compound & symmetry & case & functional & remark & result \\
\hline
Bi$_{4}$TeSe & P-3m1 & substitutional bromine impurity at the tellurium site, 16.7% Br-doped & r2SCAN & doubtful & density of states within about 0.4 eV of the Fermi level 0.398 states/eV per atom \\
1T-TaSe2 & P-3m1 & P substituting for Se, under -2.25% of biaxial strain in the (0001) plane, 25% P & WC & - & density of states within about 0.4 eV of the Fermi level 0.438 states/eV per atom \\
Nb$_{3}$B$_{2}$ & P4/mbm & - & PBEsol & - & density of states within about 0.4 eV of the Fermi level 0.324 states/eV per atom \\
Si$_{4}$GeC$_{3}$ & P-43m & - & LDA & doubtful & density of states within about 0.4 eV of the Fermi level 0.109 states/eV per atom \\
LaRu$_{2}$Si$_{2}$ & I4/mmm & substitutional antimony impurity at the silicon site, 10% Sb-doped & LDA & - & density of states within about 0.4 eV of the Fermi level 0.484 states/eV per atom \\
Co$_{2}$Ni$_{2}$AlIn$_{3}$ & I4mm & - & PBEsol & - & density of states within about 0.4 eV of the Fermi level 0.582 states/eV per atom; spin polarisation near the Fermi level -6.22 %; largest spin moment on one atom 0.673 μB; energy of mixing from CoNiIn2 and CoNiAl2 in the P4/mmm structure 43.84 meV/atom \\
CsCl-type nickel monoaluminide & - & substitutional gallium impurity at the aluminum site, 12.5% Ga-doped & SCAN & - & density of states within about 0.4 eV of the Fermi level 0.433 states/eV per atom \\
InGa2SbAs2 & P3m1 & - & PBE & - & density of states within about 0.4 eV of the Fermi level 0.041 states/eV per atom \\